Ag4InSnSb2 in P-4m2 was studied in PET-MAD-S 1.6 (machine-learned potential), where its volume equals 22.3 Å³/atom.

Ag3Cu5 in P2/m (+3% biaxial strain in the (001) plane) was studied in r²SCAN, where its lattice constant a equals 5.594 Å, its lattice constant b equals 2.814 Å, its lattice constant c equals 7.096 Å, its density equals 9.537 g/cm³, its mean distance to the nearest neighbour equals 2.608 Å and its shortest distance from Ag to its first shell of neighbours equals 2.590 Å.

Ba3Zn2Ge2 in Immm was studied in r²SCAN, where its formation energy equals -0.54 eV/atom.

BaB2GeO6 in R-3 was studied in SCAN, where its electron effective mass equals 1.22 m_e.

Mg5Ir6Al in Immm was studied in r²SCAN, where its formation energy equals -0.45 eV/atom.

Within PET-OMAD-S (machine-learned potential), Ca2Ir4ZnGa3 in P-4m2 is found to have a bulk modulus of 128 GPa.

Within GGA-PBEsol, MnCuGa2 in P4/mmm (remark: without LO-TO splitting) is found to have a highest zone-center phonon of 255 cm-1.

Within r²SCAN, Ni4Ag5 in I4/mmm (with the lattice vectors of Ni4Cu5) is found to have an elastic constant C33 of 562.5 GPa, an elastic constant C44 of 199.9 GPa, a Poisson's ratio (Hill average) of 0.380, a longitudinal speed of sound in a polycrystal of 6.978 km/s, a transverse speed of sound in a polycrystal of 3.071 km/s and an elastic Debye temperature of 464.4 K.

MgGeTeO6 in P312 (with the lattice vectors of CdGeTeO6) was studied in GGA-PBEsol, where its elastic constant C33 equals 96.84 GPa, its elastic constant C44 equals 23.37 GPa, its Poisson's ratio (Hill average) equals 0.258, its longitudinal speed of sound in a polycrystal equals 5.297 km/s, its transverse speed of sound in a polycrystal equals 3.026 km/s and its elastic Debye temperature equals 436.9 K.

Within HSE06+D3(BJ), h-W2N3 ([0001] axis strained uniaxially by +1.2%) is found to have a volume of 10.8 Å³/atom.

KZr2PbO6 in C2/c was studied in r²SCAN, where its volume equals 17.7 Å³/atom.

Within r2SCAN+rVV10, Ba3Co in Cmmm is found to have a volume of 45.4 Å³/atom.